First-principles data

amorphous SiO2 with 4.1 OH groups/nm², C atom (in C6H16N2Zr; bonded to 2 H, N and C; one of 2 alike) of the adsorbed product of the step O-H* + O-Zr(NEtMe)3* → (O)2Zr(NEtMe)2* + HNEtMe (earlier: Zr(NEtMe)4 binds at O-H and loses NEtMe as HNEtMe), coverage 0.69 × 10¹⁴ cm⁻²
functional: PBEsol ΔSCF on r2SCAN+rVV10 geometries
remark: not checked against measurements; one small patch, and a learned potential made the glass; the surface is metastable, as it has a lower form; the product may have lower forms
core-level C 1s binding-energy shift relative to C bonded to 2 H, N and C in gaseous Zr(NEtMe)4: 0.19 eV

(0001)-oriented β-Si3N4 with surface concentrations of 6.0 × 10¹⁴ NH2/cm² and 6.0 × 10¹⁴ NH/cm², C atom (in C4H8O; bonded to 2 H and 2 C; one of 2 alike) of reacted butanal (turned into C4H10NO (with NH2 from the slab, on Si)), coverage 0.67 × 10¹⁴ cm⁻²
functional: HSE06 ΔSCF on r2SCAN+rVV10 geometries
remark: not checked against measurements; other products may be lower
core-level C 1s binding-energy shift (relative to C bonded to 2 H and 2 C in gaseous butanal, a mean over 2 such atoms): -1.72 eV

hydroxylated monoclinic HfO2(-111) slab carrying 2.3 terminal OH groups, 2.3 bridging OH groups and 2.3 H2O molecules per square nanometer of surface, C atom (in C4F5; bonded to 2 C and F; C-C 1.33 to 1.43 Å, C-F 1.36 Å) of reacted hexafluorobutadiene (split into F (on Hf) and C4F5 (on O)), coverage 0.76 × 10¹⁴ cm⁻²
functional: PBEsol ΔSCF on r2SCAN+rVV10 geometries
remark: not checked against measurements; other products may be lower
C 1s binding energy shift with respect to C bonded to 2 C and F in the free C4F6 molecule: -1.99 eV

bare monoclinic-phase ZrO2 (-111) substrate, C atom (bonded to 2 H and 2 C) of intact adsorbed EtCOOH, coverage 0.75 × 10¹⁴ cm⁻²
functional: PBEsol ΔSCF on r2SCAN+rVV10 geometries
remark: not checked against measurements; at best metastable, as a reacted form is lower; a bond of the surface opens
core-level C 1s binding-energy shift (relative to C bonded to 2 H and 2 C in gaseous EtCOOH): -1.49 eV

SiO2 on 4H-SiC(0001) and (000-1), C atom (bonded to 4 Si at 1.75 to 1.88 Å; 2.5 Å from the defect's centre; 1.6 Å into the 4H-SiC from the interface at the Si face (0001) of 4H-SiC) at a C dangling bond (backed by three Si, a C adatom over a second-layer C) with N in place of the C (charge 0; 0.3 Å into the amorphous SiO2 from the interface at the Si face (0001) of 4H-SiC) in a stack
functional: HSE06 ΔSCF
remark: atoms' shifts narrowly missed their lab check; one small model of the interface; atoms move off their sites
C 1s binding energy shift with respect to the average in the interior of defect-free 4H-SiC: -0.25 eV

(0001)-oriented α-Al2O3 with its surface hydroxylated to 15.3 bridging OH per nm², C atom (in a molecule with no bond to the surface; bonded to 3 H and C; one of 2 alike) of intact adsorbed iPrOH, coverage 0.73 × 10¹⁴ cm⁻²
functional: HSE06 ΔSCF on r2SCAN+rVV10 geometries
remark: not checked against measurements
C 1s chemical shift with respect to C bonded to 3 H and C in isopropyl alcohol vapor, averaged over 2 atoms: -1.03 eV

AlN(10-10) with coadsorbed NH2 and H, one on each first-layer Al and N atom, respectively, C atom (bonded to 3 H and Al; C-Al 1.95 Å) of intact adsorbed AlMe2Cl, coverage 1.08 × 10¹⁴ cm⁻²
functional: PBEsol ΔSCF on r2SCAN+rVV10 geometries
remark: not checked against measurements
C 1s core-level shift with respect to C bound to 3 H and Al in gaseous dimethylaluminum chloride: -2.53 eV